Computed values

compound; space group; system; theory; result
Hf2Te; C2/m, monoclinic; -; r2SCAN+rVV10; "Wulff shape elongation 1.42; Wulff shape flatness 1.295; percentage of total facet area from the dominant form in the equilibrium morphology 37 %; area-weighted mean surface energy from the Wulff construction 1.15 J/m2; E_form (5 nm NP) -0.347 eV/atom; sphericity Ψ of the equilibrium particle shape 0.87"
BaAu; Pnma; -; DFT (r2SCAN); E_form -0.79 eV/atom
ordered Sr0.75Ca0.25S; Cmmm, orthorhombic; -; r2SCAN+rVV10; bulk modulus K 56 GPa
Zr2Cu2In; P42/mnm, tetragonal; -; DFT (r2SCAN); "shear modulus μ 65 GPa; Young's modulus of elasticity 165 GPa"
Li3Ni4Ge2; P-3m1, trigonal; compare: mixture; RPBE against the same mixture relaxed again; energy above the competing-phase mixture (RPBE) 11 meV per atom
HfTa3C4; Pm-3m, cubic; -; DFT (r2SCAN); "Wulff shape elongation 1; Wulff shape flatness 1; area-weighted mean surface energy from the Wulff construction 1.708 J/m2; E_form (5 nm NP) -0.619 eV/atom"
Pr3ScCo8As8; P4/mmm, tetragonal; -; DFT (r2SCAN); "shear modulus μ 59 GPa; Young's modulus of elasticity 150 GPa"
Cu2ZnGeTe3S; Cm; -; HSE06+D3; theoretical band gap 0.64 eV